Computed values

Calculations on a C dangling bond (backed by three Si, a C adatom over a second-layer C) near the interface of SiO2 on the polar faces of 4H-SiC (0.5 Å into the amorphous SiO2 from interface 1, the Si face, (0001), of 4H-SiC against SiO2, total charge 0, reaction: C• + HF → C-F + H) with HSE (remark: one path at one site in one model; the released atom ends up bonded, not free; an end point may not be fully relaxed; not checked against measurements) yield an energy of the reaction-path end point relative to the neutral dangling bond and HF at infinite separation of -0.55 eV.